Calculated properties

| Formula | Space group | System | Theory | Remark | Result |
|---|---|---|---|---|---|
| gas-phase protolysis Pt(CH3)3Cp + HBr → Pt(CH3)3Br + CpH | - | - | ωB97X-D3(BJ) | - | Pt-Br distance (new bond in the first product) 2.46 Å; Pt-Br Mayer bond order (new bond in the first product) 0.74; Hirshfeld charge on the Pt in the first product 0.49 e; H-C distance (new bond in the second product) 1.11 Å; H-C Mayer bond order (new bond in the second product) 0.92 |
| Sc at the Σ11 (332)[1-10] symmetric tilt grain boundary in bcc Mo | - | Mo substitutional site, 2.5 Å off the boundary plane, 1 solute/0.93 nm² | r2SCAN | this method missed its lab check | segregation energy from a substitutional site in bulk Mo (negative if bound) -0.24 eV |
| gas-phase insertion Ru(CH3)Cp(CO)2 + SiF2 → Ru(SiF2CH3)Cp(CO)2 | - | - | transition-state theory with Eckart tunneling on ωB97M-V//ωB97X-D3(BJ) | this method missed its lab check on rates; one step's saddle wasn't found in DFT; may be far slower at low pressure | log10 of the rate constant in cm³ molecule⁻¹ s⁻¹ (100 °C, high-pressure limit) -27.1; log10 of the rate constant in cm³ molecule⁻¹ s⁻¹ (200 °C, high-pressure limit) -24.5; log10 of the rate constant in cm³ molecule⁻¹ s⁻¹ (300 °C, high-pressure limit) -22.8; log10 of the rate constant in cm³ molecule⁻¹ s⁻¹ (400 °C, high-pressure limit) -21.5 |
| aluminium nitride | F-43m, no. 216 | O substituting for N at an intrinsic stacking fault (ISF) on (111), charge state +1 | HSE06 on r2SCAN geometries (VASP) | not checked against measurements; uncertain by about 0.02 eV from the potential step across the fault | segregation energy (on the site nearest the fault plane, negative if bound, from the side of the polar fault on which the guest's energy is lower) 0.318 eV; segregation energy (on the lowest site near the fault, negative if bound, from the side of the polar fault on which the guest's energy is lower) -0.004 eV |
| amorphous oxide of In and Ga in the atomic ratio 2:1 | - | O atom (bonded to 2 In and 2 Ga; 3.93 Å from the defect) at interstitial H (charge -1; as a hydroxyl; nearest metals Ga at 2.3 Å, Ga at 2.4 Å, In at 2.6 Å, In at 2.8 Å and Ga at 3.0 Å) | r2SCAN | such values missed their lab check; a learned potential made the glass; it may ionize in a larger cell; metals trap two of the electrons, and in HSE06 such forms are almost never as stable as charge +1; includes a lasting rearrangement of the glass; the sign means little, as η is near 1 | quadrupole coupling C_Q of ¹⁷O 1.88 MHz; field-gradient asymmetry η 0.96 |
| amorphous oxide with a metal composition of In:Ga:Zn = 2:1:1 | - | O atom (of those within 4 Å) whose 1s level changes most at an O vacancy (charge 0) | LAK with a full core hole on r2SCAN geometries | such values missed their lab check; a learned potential made the glass; some sites may ionize in a larger cell; some sites include a lasting rearrangement of the glass | centroid of the O K-edge absorption (over 528 to 548 eV, with 1 eV broadening, calibrated to ZnO's measured peak, lowest of 33 sites) 537.81 eV; centroid of the O K-edge absorption (over 528 to 548 eV, with 1 eV broadening, calibrated to ZnO's measured peak, highest of 33 sites) 539.03 eV; scatter (1σ) of the centroid of the O K-edge absorption (over 33 sites) 0.28 eV; centroid of the O K-edge absorption (over 528 to 548 eV, with 1 eV broadening, calibrated to ZnO's measured peak, mean over the 4 sites where it's bonded to 2 In and 1 Ga) 538.62 eV; centroid of the O K-edge absorption (over 528 to 548 eV, with 1 eV broadening, calibrated to ZnO's measured peak, mean over the 6 sites where it's bonded to 2 In, 1 Ga and 1 Zn) 538.36 eV |
| iridium | Fm-3m, no. 225 | (111) cleavage through a layer of interstitial H, H coverage 31.27 atoms nm⁻² or 2 per primitive 1×1 cell of the plane, no net cell charge, cut through a 2.22 Å interlayer gap, H embedded in the bulk before separation | r2SCAN | the guests by themselves already part the crystal | Bader charge of H -0.10 e; shortest H-Ir distance 1.881 Å; expansion normal to the sheet 2.06 Å |
| Hf at the coincidence interface of Ru(0001) with Ti-terminated TiN(111) | - | substituting on the most open Ru site, one solute atom per 1.01 nm², matched at 16:13 surface cells, rotated by 13.9°, TiN strained by 0.3% and 0.3% | r2SCAN | not checked against measurements; an idealized interface, with no sites tried inside the TiN | segregation energy from a substitutional site in bulk Ru (negative if bound) 0.22 eV |
| pre-reaction complex of the gas-phase ligand exchange TaHI4 + BH3 → TaH2I3 + BH2I | - | total electron spin 0 | r2SCAN-D4//ωB97X-D3(BJ) | not checked against measurements | enthalpy at 298 K relative to the separated reactants -140.0 kJ/mol |
| zirconium disilicide | Cmcm, no. 63 | sulfur in an interstitial position (S(i)), ground-state site, S source: H2S, by-product: H2 | PBEsol on rescaled r2SCAN geometries | not checked against measurements | solution energy (without zero-point energy) 3.26 eV; solution energy (with zero-point energy from r2SCAN) 3.16 eV |
| clean (100) face of germanium with p(2×2)-ordered buckled dimers | - | band of the N-C stretch of CH3 bonded to N (mixed with the C-C stretch of CH3 bonded to C; the 3rd highest in wavenumber of 3 such; 3 modes per cell) at the reacting site after the step Hf(NEtMe)4 → Hf(NEtMe)3* + NEtMe*, simulation cell of 1.3 nm² | rev-vdW-DF2 | not checked against measurements; the product may have lower forms | infrared intensity (per cell, field normal to the surface) 14 km/mol |
| amorphous Ti54Al36N10 (a-Ti54Al36N10) | - | amorphized by a melt-quench cycle | PBEsol | a learned potential made the glass | density 4.02 g/cm³ |
| interstitial-type O defect near the boundary of non-crystalline Al2O3 on non-crystalline SiO2 | - | a-Al2O3, 2.7 Å from interface 1, neighbours 1 Al + 1 Si at q = 0, 3 Al at q = -2, EF = VBM of a-Al2O3, μ from the O2 molecule | HISS | one site in one model; includes a wider rearrangement of the stack; not converged with the cell's size; not checked against measurements | formation energy (charge -2) 5.04 eV |
| β-trisilicon tetranitride | - | vacancy on the nitrogen sublattice adjacent to hydrogen in an interstitial position (V(N)–H(i)), N site with Si coordination number 3 and average bond distance 1.74 Å, supercell moment 0 μB for charge -2, 1 μB for charge -3 | r2SCAN | such energies were too low in their lab check | vertical photoionization energy (electron release from charge -3) 1.14 eV; vertical emission energy if radiative (hole capture at charge -3) 3.84 eV |
| amorphous SiC:H with a hydrogen content of 42 at.% (simulation cell Si40C44H60) | - | reaction Si-C + HCl → Si-Cl + H-C of one molecule with one Si-C bond, one typical bond, r(Si–C) = 1.95 Å, CN(attacked Si) = 1 H + 3 C, CN(leaving C) = 4 Si, θ at C = 108°, 109°, 110° relative to the bond | rev-vdW-DF2 on r2SCAN+rVV10 geometries | the same calculation in r2SCAN+rVV10 missed its lab check on reaction energies; the glass is a bond-switching model | reaction energy (from the free gas and the empty glass, negative if favourable) -0.07 eV |
| Re_3 on hydroxylated monoclinic HfO2(-111), terminal OH density 2.3 nm⁻², bridging OH density 2.3 nm⁻² | - | lowest-energy isomer located, incl. any surface reaction | r2SCAN+rVV10 | it reacts with the surface, and a lower structure may well be missing | shortest Re-Re distance within the cluster 2.24 Å; shortest distance to a surface H atom 1.67 Å; net Bader charge on the cluster 1.11 e; net Hirshfeld spin moment on the cluster 0.8 μB; adhesion energy against the free cluster frozen in this shape (positive if bound) 7.34 eV |
| amorphous oxide with a metal composition of In:Ga:Zn = 2:1:2 | - | O atom (bonded to 1 In, 1 Ga and 1 Zn; 2.90 Å from the defect) at an O vacancy holding two H (charge 0; as two H on metals; the missing O was bonded to 1 In, 1 Ga and 1 Zn; nearest metals Ga at 1.7 Å, Zn at 2.1 Å, In at 2.2 Å, Zn at 3.4 Å and Ga at 3.5 Å) | r2SCAN | not checked against measurements; a learned potential made the glass; with the core hole its sign may differ | initial-state O 1s binding-energy shift (relative to its element's mean in the defect-free film) -0.32 eV; initial-state O 1s binding-energy shift (relative to the same atom without the defect) -0.10 eV |
| beta-Ga2O3 | C2/m | vanadium (V, which isn't a vacancy) on Ga's site, charge +1, spin 1/2, on the Ga site with 6 O at a mean 2.00 Å, about Cs symmetry, nucleus: O with 1 V at 1.87 Å and 2 Ga at 1.89 Å, 1.87 Å from the atom with the most spin | HSE06 | - | principal ¹⁷O hyperfine value (smallest in size) 4.34 MHz; principal ¹⁷O hyperfine value (middle in size) 4.51 MHz; principal ¹⁷O hyperfine value (largest in size) 9.44 MHz; core-polarization part of the isotropic ¹⁷O hyperfine coupling -3.92 MHz |
| amorphous oxide with a metal composition of In:Ga:Zn = 10:1:1 | - | O atom (bonded to 3 In; 2.92 Å from the defect) at interstitial H (charge -1; as a hydroxyl; nearest metals Ga at 2.5 Å, In at 2.7 Å, In at 2.9 Å, In at 2.9 Å and In at 2.9 Å) | HSE06 on r2SCAN geometries | such values missed their lab check; a learned potential made the glass; metals trap two of the electrons, and in HSE06 such forms are almost never as stable as charge +1 | quadrupole coupling C_Q of ¹⁷O 4.09 MHz |
| GeSe2 (amorphous) | - | reaction Ge-Se + H2O → Ge-OH + H-Se of one molecule with one Ge-Se bond, at one 2.4 Å bond picked for a low product, with the attacked Ge bonded to 4 Se, and the leaving Se to 1 Se and 1 Ge at an angle of 108° to the bond | r2SCAN on r2SCAN+rVV10 geometries | barely checked against measurements; a learned potential made the glass; probably about 0.2 eV too low, to judge by coupled cluster on molecules; a higher saddle may lie on the way | transition-state energy (relative to the free gas and the empty glass) 0.97 eV; activation barrier (from the molecule's lowest state beside the bond) 0.99 eV |
| (101)-oriented alpha-cristobalite SiO2 with 4.9 Q3 Si-OH surface sites per nm² | - | gain peak (mostly the O-H stretch of hydrogen-bonded OH bonded to Si; the lower in wavenumber of 2 such) in the infrared difference spectrum (after less before, reacting groups only, field normal to the surface, 20 cm-1 line width) of the step Hf-O-H* + ZnEt2 → Hf-O-ZnEt* + C2H6 (earlier: HfCl4 binds at O-H and loses Cl as HCl, then H2O replaces the grafted group's Cl with OH, releasing HCl (three times)), simulation cell of 1.6 nm² | r2SCAN+rVV10 | such values missed their lab check in r2SCAN+rVV10; the product may have lower forms | harmonic wavenumber 2945 cm-1 |
| Ti-site B in amorphous TiB2 | - | unweighted average over sites | r2SCAN | not checked against measurements; a learned potential made the glass; some hops don't start from their lowest state; some hops differ from the host atom's; only 2 sites gave a value; sites were chosen for an easy hop of the host's atom | binding energy to a neighbouring Ti vacancy (positive if they attract) 0.07 eV |
| wurtzite GaN alloyed with Be and Hf at 4.17% and 4.17% of the cation sites, respectively | - | no applied stress, one SQS realization with cell contents Ga44Be2Hf2N48, uniformly poled (one domain) | HSE06 | not checked against measurements | elastic constant C11 353 GPa; elastic constant C12 132 GPa; elastic constant C13 102 GPa; elastic constant C33 377 GPa; elastic constant C44 96 GPa |
| c-elemental silicon | - | substitutional zinc impurity adjacent to cobalt in an interstitial position (Zn(Si)–Co(i)), charge 0, spin 1/2, about Cs symmetry, nucleus: Si with 4 Si at 2.36 to 2.39 Å and 1 Co at 2.84 Å, 2.84 Å from the atom with the most spin | r2SCAN on HSE06 geometries | the ground state is unsure; may be spin-contaminated | net spin on the atom (in its Voronoi cell) -0.002 electrons |